gas-phase dissociative electron attachment e⁻ + SnMe3(OPh) → SnMe3⁻ + OPh; ωB97M-V//ωB97X-D3(BJ) (remark: not checked against measurements); 0 K thermochemical limit for the reaction 1.39 eV
gas-phase ion-pair formation e⁻ + GaH2(OtBu) → GaH2⁻ + OtBu⁺ (rearranged) + e⁻; r²SCAN-D4//ωB97X-D3(BJ) (remark: not checked against measurements); 0 K thermochemical limit for the reaction 8.70 eV
VO(OH) + O⁻ channel of DEA to gaseous VO2(OH); B2GP-PLYP-D3(BJ)//ωB97X-D3(BJ) (remark: not checked against measurements); 0 K thermochemical limit for the reaction 4.95 eV
gas-phase dissociative electron attachment e⁻ + CoEt(CO)3 → Co(CO)3 + C2H5⁻; PBE0-D3(BJ)//ωB97X-D3(BJ) (remark: not checked against measurements; the double hybrid and the other functionals disagree); 0 K thermochemical limit for the reaction 2.03 eV
gas-phase electron-impact dissociative ionization e + O3 → O2⁺ + O + 2e, parent molecule: ozone; ωB97M-V//ωB97X-D3(BJ) (remark: spin-contaminated); 0 K thermochemical limit for the reaction 12.93 eV
gas-phase dissociative electron attachment e⁻ + SiH3(NHMe) → SiH3 + NHMe⁻; r²SCAN-D4//ωB97X-D3(BJ) (remark: not checked against measurements); 0 K thermochemical limit for the reaction 3.47 eV
gas-phase dissociative ionization e⁻ + C6H6 → Ph + H⁺ + 2 e⁻, parent molecule: benzene; B2GP-PLYP-D3(BJ)//ωB97X-D3(BJ) (remark: this method's mean absolute error is over its lab check's limit); 0 K thermochemical limit for the reaction 18.35 eV
gas-phase ion-pair formation e⁻ + AlMe3(AsH3) → AlMe3⁻ + AsH3⁺ + e⁻; ωB97M-V//ωB97X-D3(BJ) (remark: not checked against measurements); 0 K thermochemical limit for the reaction 10.20 eV
the gas-phase ion-pair formation e⁻ + FeCl(CO)2 → FeCl(CO)⁻ + CO⁺ + e⁻; PBE0-D3(BJ)//ωB97X-D3(BJ) (remark: not checked against measurements; a ground state's spin is unsure); 0 K thermochemical limit for the reaction 13.47 eV
gas-phase electron-impact dissociative ionization e + SbH2I → SbH2⁺ + I + 2e; r²SCAN-D4//ωB97X-D3(BJ) (remark: not checked against measurements); 0 K thermochemical limit for the reaction 10.96 eV
the gas-phase dissociative electron attachment e⁻ + GaF3(PMe3) → GaF2(PMe3) + F⁻; PBE0-D3(BJ)//ωB97X-D3(BJ) (remark: not checked against measurements); 0 K thermochemical limit for the reaction 2.27 eV
SnS + S⁻ channel of DEA to gaseous SnS2; B2GP-PLYP-D3(BJ)//ωB97X-D3(BJ) (remark: not checked against measurements); 0 K thermochemical limit for the reaction 0.29 eV